1. F8 Mn2 Na8 O3 Zn1 (P3m1): r2SCAN+U largest site-resolved magnetic moment 3.97 μ_B, energetic preference for ferromagnetism over the lowest-lying alternative ordering -163 meV per magnetic atom
2. Fe2 O4 Si1 (I-42d): hybrid DFT (HSE06) largest site-resolved magnetic moment 3.37 μ_B, magnetization 0.00 T, energetic preference for ferromagnetism over the lowest-lying alternative ordering -22 meV per magnetic atom [experiment: Fe2 O4 Si1 (Pnma): ordered moment 4 μB (for Fe, 4.2 K, Fe II site)]
3. Ga3 S6 Ti1 (P-31m): r2SCAN+rVV10 (remark: the magnetic order is undecided) largest site-resolved magnetic moment 0.72 μ_B, magnetization 0.00 T, energetic preference for ferromagnetism over the lowest-lying alternative ordering 0.0 meV per magnetic atom
4. Ca3 Fe4 Sn12 Y1 (Pm-3n): DFT (r2SCAN) largest site-resolved magnetic moment 2.32 μ_B, magnetization 0.00 T, absolute DOS spin polarization at E<sub>F</sub> 0.00 %, energetic preference for ferromagnetism over the lowest-lying alternative ordering -29 meV per magnetic atom